Calculated properties

compound & space group & theory & remark & result & measured \\
\hline
TlFe(BO$_{3}$)$_{2}$ & R$\bar{3}$ & DFT-HSE06 & - & largest atomic moment 4.11 μB; magnetisation 0.00 T; lead of parallel spins over the best other order -10 meV per magnetic atom & - \\
Al$_{3}$VO$_{6}$ & R3 & DFT-HSE06 & - & largest atomic moment 1.52 μB; magnetisation 0.00 T; lead of parallel spins over the best other order -2 meV per magnetic atom & - \\
LaNi$_{5}$ & P6/mmm & DFT (LDA) & - & largest atomic moment 0.08 μB; magnetisation 0.04 T; size of the spin polarisation at Fermi level 3 % & - \\
V$_{5}$S$_{6}$ & C2/m & DFT-r2SCAN & - & largest atomic moment 2.08 μB; magnetisation 0.00 T & - \\
GdCu$_{8}$Cd$_{3}$GaGe$_{3}$Te$_{4}$Se$_{12}$ & Pm & r2SCAN+rVV10 & the magnetic order is undecided & largest atomic moment 6.99 μB; magnetisation 0.11 T; lead of parallel spins over the best other order -1 meV per magnetic atom & - \\
Co$_2$NaO$_4$ & R$\bar{3}$m, No. 166 & DFT-r2SCAN & the magnetic order is undecided & largest atomic moment 0.43 μB; magnetisation 0.00 T; size of the spin polarisation at Fermi level 0.00 %; lead of parallel spins over the best other order -0.6 meV per magnetic atom & Na0.5CoO2 (alloy, Pmmn): ordered moment 0.34 μB (for Co, Co1 site (larger moment), low temperature, neutron diffraction) \\
Ba4CeMn3(PO4)8 & C2/m & DFT-HSE06 & the magnetic order is undecided & largest atomic moment 2.60 μB; magnetisation 0.05 T; lead of parallel spins over the best other order -3 meV per magnetic atom & - \\
Co5Be4Al & P4/mmm & DFT-r2SCAN & - & largest atomic moment 1.09 μB; magnetisation 0.00 T; size of the spin polarisation at Fermi level 0.00 %; lead of parallel spins over the best other order -11 meV per magnetic atom & - \\
Cr$_{2}$Te$_{4}$O$_{11}$ & P2$_{1}$/c & DFT-r2SCAN & - & largest atomic moment 2.38 μB; magnetisation 0.00 T; lead of parallel spins over the best other order -2 meV per magnetic atom & - \\
V5TcNi2 & P-4m2 & DFT-r2SCAN & - & largest atomic moment 0.48 μB; magnetisation 0.24 T; size of the spin polarisation at Fermi level 36 %; lead of parallel spins over the best other order 9 meV per magnetic atom & - \\
CaY$_{2}$Co & Pnma & DFT-r2SCAN & - & largest atomic moment 1.26 μB; magnetisation 0.00 T; size of the spin polarisation at Fermi level 0.00 %; lead of parallel spins over the best other order -52 meV per magnetic atom & - \\
CaAg$_{3}$F$_{6}$ & Cmmm & DFT-r2SCAN & the magnetic order is undecided & largest atomic moment 0.45 μB; magnetisation 0.00 T; lead of parallel spins over the best other order -1 meV per magnetic atom & - \\
NdMgNi4 & F-43m & DFT-r2SCAN & 4f moments left out; the magnetic order is undecided & largest atomic moment 0.22 μB; magnetisation 0.09 T; size of the spin polarisation at Fermi level 49 %; lead of parallel spins over the best other order 2 meV per magnetic atom & - \\
Nb2MnFeSi2 & Pmc21 & DFT-r2SCAN & - & largest atomic moment 2.75 μB; magnetisation 0.00 T; size of the spin polarisation at Fermi level 0.00 %; lead of parallel spins over the best other order -23 meV per magnetic atom & - \\
La$_{2}$Ir$_{2}$O$_{7}$ & Fd$\bar{3}$m & DFT-r2SCAN & the magnetic order is undecided & largest atomic moment 0.35 μB; magnetisation 0.00 T; size of the spin polarisation at Fermi level 0.00 %; lead of parallel spins over the best other order -3 meV per magnetic atom & - \\
Cr2Mo3O12 & R-3c & r2SCAN+U & - & largest atomic moment 2.36 μB; magnetisation 0.00 T; lead of parallel spins over the best other order -10 meV per magnetic atom & - \\